With scalar-relativistic r2SCAN, we obtain for an isolated pair of neutral C and Nb atoms (lowest electronic state found, spin-unrestricted) a net number of unpaired spins (0.9 Å apart) of 3, a net number of unpaired spins (1.1 Å apart) of 1, a net number of unpaired spins (1.2 Å apart) of 1, a net number of unpaired spins (1.3 Å apart) of 1 and a net number of unpaired spins (1.4 Å apart) of 1.

With scalar-relativistic Hartree-Fock, we obtain for a free pair of neutral argon and manganese atoms (spin treatment: unrestricted, state: lowest found) (remark: unlike r2SCAN's) a net number of unpaired spins (1.2 Å apart) of 5, a net number of unpaired spins (1.3 Å apart) of 5, a net number of unpaired spins (1.4 Å apart) of 5 and a net number of unpaired spins (1.5 Å apart) of 5.

Calculations on a free pair of neutral selenium and zirconium atoms (spin treatment: unrestricted, state: lowest found) with scalar-relativistic PBE0 (remark: unlike r2SCAN's) yield a net number of unpaired spins (1.6 Å apart) of 0.00 and a net number of unpaired spins (1.8 Å apart) of 0.00.

Calculations on the isolated neutral Rh–Rh diatomic system (spin treatment: unrestricted, state: lowest found) with scalar-relativistic r2SCAN yield a net number of unpaired spins (0.35 Å apart) of 4, a net number of unpaired spins (0.4 Å apart) of 2, a net number of unpaired spins (0.45 Å apart) of 2, a net number of unpaired spins (0.5 Å apart) of 4, a net number of unpaired spins (0.7 Å apart) of 2 and a net number of unpaired spins (0.8 Å apart) of 2.

With scalar-relativistic MP2, we obtain for a free pair of neutral manganese and technetium atoms (spin treatment: unrestricted, state: lowest found) (remark: unlike r2SCAN's) a net number of unpaired spins (0.5 Å apart) of 0.00 and a net number of unpaired spins (1.2 Å apart) of 0.00.

Calculations on a free pair of neutral helium and boron atoms (spin treatment: unrestricted, state: lowest found) with scalar-relativistic r2SCAN yield a net number of unpaired spins (0.25 Å apart) of 1, a net number of unpaired spins (0.3 Å apart) of 3, a net number of unpaired spins (0.35 Å apart) of 3, a net number of unpaired spins (0.4 Å apart) of 3, a net number of unpaired spins (0.45 Å apart) of 3 and a net number of unpaired spins (0.5 Å apart) of 3.

With scalar-relativistic LDA, we obtain for a free pair of neutral aluminum and chromium atoms (spin treatment: unrestricted, state: lowest found) (remark: unlike r2SCAN's) a net number of unpaired spins (0.9 Å apart) of 1.

With scalar-relativistic MP2, we obtain for an isolated pair of neutral Ar and Ti atoms (lowest electronic state found, spin-unrestricted) (remark: unlike r2SCAN's) a net number of unpaired spins (2.6 Å apart) of 2, a net number of unpaired spins (2.8 Å apart) of 2 and a net number of unpaired spins (3 Å apart) of 2.

Calculations on a free pair of neutral beryllium and xenon atoms (spin treatment: unrestricted, state: lowest found) with scalar-relativistic r2SCAN yield a net number of unpaired spins (0.125 Å apart) of 2, a net number of unpaired spins (0.15 Å apart) of 2, a net number of unpaired spins (0.2 Å apart) of 2, a net number of unpaired spins (0.25 Å apart) of 2, a net number of unpaired spins (0.3 Å apart) of 2 and a net number of unpaired spins (0.35 Å apart) of 2.

With scalar-relativistic Hartree-Fock, we obtain for a free pair of neutral xenon and hafnium atoms (spin treatment: unrestricted, state: lowest found) (remark: unlike r2SCAN's) a net number of unpaired spins (0.45 Å apart) of 2, a net number of unpaired spins (1.3 Å apart) of 4, a net number of unpaired spins (1.5 Å apart) of 4 and a net number of unpaired spins (1.6 Å apart) of 4.

Calculations on an isolated pair of neutral N and Ir atoms (lowest electronic state found, spin-unrestricted) with scalar-relativistic r2SCAN yield a net number of unpaired spins (0.5 Å apart) of 2, a net number of unpaired spins (0.6 Å apart) of 2, a net number of unpaired spins (0.7 Å apart) of 0.00, a net number of unpaired spins (0.8 Å apart) of 0.00, a net number of unpaired spins (0.9 Å apart) of 0.00 and a net number of unpaired spins (1 Å apart) of 0.00.

Calculations on a free pair of neutral phosphorus and cadmium atoms (spin treatment: unrestricted, state: lowest found) with scalar-relativistic r2SCAN yield a net number of unpaired spins (2 Å apart) of 1, a net number of unpaired spins (2.2 Å apart) of 3, a net number of unpaired spins (2.4 Å apart) of 3 and a net number of unpaired spins (2.6 Å apart) of 3.

Calculations on a free pair of neutral chlorine and lanthanum atoms (spin treatment: unrestricted, state: lowest found) with scalar-relativistic r2SCAN yield a net number of unpaired spins (0.25 Å apart) of 2, a net number of unpaired spins (0.35 Å apart) of 2, a net number of unpaired spins (0.4 Å apart) of 2, a net number of unpaired spins (0.45 Å apart) of 0.00, a net number of unpaired spins (0.5 Å apart) of 0.00 and a net number of unpaired spins (0.6 Å apart) of 0.00.

Calculations on a free pair of neutral copper and bromine atoms (spin treatment: unrestricted, state: lowest found) with scalar-relativistic r2SCAN yield a net number of unpaired spins (0.25 Å apart) of 2, a net number of unpaired spins (0.3 Å apart) of 0.00, a net number of unpaired spins (0.35 Å apart) of 0.00, a net number of unpaired spins (0.4 Å apart) of 0.00, a net number of unpaired spins (0.45 Å apart) of 4 and a net number of unpaired spins (0.5 Å apart) of 2.

With scalar-relativistic r2SCAN, we obtain for a free pair of neutral iron and germanium atoms (spin treatment: unrestricted, state: lowest found) a net number of unpaired spins (0.25 Å apart) of 2, a net number of unpaired spins (0.3 Å apart) of 2, a net number of unpaired spins (0.35 Å apart) of 0.00, a net number of unpaired spins (0.4 Å apart) of 0.00, a net number of unpaired spins (0.45 Å apart) of 0.00 and a net number of unpaired spins (0.5 Å apart) of 0.00.

With scalar-relativistic r2SCAN, we obtain for an isolated pair of neutral Be and Pd atoms (lowest electronic state found, spin-unrestricted) a net number of unpaired spins (0.4 Å apart) of 0.00, a net number of unpaired spins (0.45 Å apart) of 0.00, a net number of unpaired spins (0.5 Å apart) of 0.00, a net number of unpaired spins (0.6 Å apart) of 0.00, a net number of unpaired spins (0.7 Å apart) of 0.00 and a net number of unpaired spins (0.8 Å apart) of 0.00.

With scalar-relativistic r2SCAN, we obtain for a free pair of neutral mercury and bismuth atoms (spin treatment: unrestricted, state: lowest found) a net number of unpaired spins (0.45 Å apart) of 1, a net number of unpaired spins (0.5 Å apart) of 1, a net number of unpaired spins (0.6 Å apart) of 3, a net number of unpaired spins (0.7 Å apart) of 1, a net number of unpaired spins (0.8 Å apart) of 1 and a net number of unpaired spins (0.9 Å apart) of 1.

With scalar-relativistic CCSD(T), we obtain for a free pair of neutral nitrogen and iron atoms (spin treatment: unrestricted, state: lowest found) (remark: unlike r2SCAN's) a net number of unpaired spins (0.35 Å apart) of 1, a net number of unpaired spins (0.4 Å apart) of 1, a net number of unpaired spins (0.5 Å apart) of 1 and a net number of unpaired spins (1.3 Å apart) of 1.

Calculations on a free pair of neutral potassium and thallium atoms (spin treatment: unrestricted, state: lowest found) with scalar-relativistic Hartree-Fock (remark: unlike r2SCAN's) yield a net number of unpaired spins (0.45 Å apart) of 4.

With scalar-relativistic Hartree-Fock, we obtain for a free pair of neutral titanium and lanthanum atoms (spin treatment: unrestricted, state: lowest found) (remark: unlike r2SCAN's) a net number of unpaired spins (0.45 Å apart) of 1, a net number of unpaired spins (1.3 Å apart) of 5, a net number of unpaired spins (1.4 Å apart) of 5, a net number of unpaired spins (1.5 Å apart) of 5, a net number of unpaired spins (1.6 Å apart) of 5 and a net number of unpaired spins (2 Å apart) of 7.

With scalar-relativistic ωB97M-V, we obtain for an isolated pair of neutral Mn and Kr atoms (lowest electronic state found, spin-unrestricted) (remark: unlike r2SCAN's) a net number of unpaired spins (0.35 Å apart) of 1 and a net number of unpaired spins (1.6 Å apart) of 3.

With scalar-relativistic Hartree-Fock, we obtain for an isolated pair of neutral Y and Ir atoms (lowest electronic state found, spin-unrestricted) (remark: unlike r2SCAN's) a net number of unpaired spins (0.4 Å apart) of 4.

Calculations on an isolated pair of neutral Fe and Pb atoms (lowest electronic state found, spin-unrestricted) with scalar-relativistic ωB97M-V (remark: unlike r2SCAN's) yield a net number of unpaired spins (0.4 Å apart) of 0.00.

Calculations on an isolated pair of neutral Cr and Y atoms (lowest electronic state found, spin-unrestricted) with scalar-relativistic MP2 (remark: less sure, as one determinant describes the pair poorly; unlike r2SCAN's) yield a net number of unpaired spins (1.6 Å apart) of 1.